Q: What does PBE0-D3(BJ) give for the gas-phase reaction InH2(NEt2) → InH2 + NEt2 (remark: not checked against measurements)?
A: The bond-breaking enthalpy at 298 K is 247.6 kJ/mol and the entropy of reaction at 298 K and 1 bar is 167 J/(mol K).

Q: What does r²SCAN-D4//PBE0-D3(BJ) give for the gas-phase reaction Sb(NMe2) → Sb + NMe2 (remark: not checked against measurements; a ground state's spin is unsure)?
A: The bond-breaking enthalpy at 298 K is 175.1 kJ/mol.

Q: What does r²SCAN-D4//PBE0-D3(BJ) give for the gas-phase reaction MoCl5(NMe2) → MoCl5 + NMe2 (remark: not checked against measurements; the program warned about an electronic state)?
A: The bond-breaking enthalpy at 298 K is 150.9 kJ/mol.

Task: estimate the CCSD(T)//PBE0-D3(BJ) result for the gas-phase reaction MoCl → Mo + Cl.
Answer: bond-breaking enthalpy at 298 K 360.3 kJ/mol

Task: estimate the CCSD(T)//PBE0-D3(BJ) result for the gas-phase reaction SiH2(NMe3) → SiH2 + NMe3 (remark: not checked against measurements).
Answer: bond-breaking enthalpy at 298 K 139.5 kJ/mol